Computed values

r2SCAN predicts that CoRh3Sb8 (P1, #1) has a RhSb2–CoSb2 mixing energy (P21/c endmembers as reference) of 6.738 meV/atom.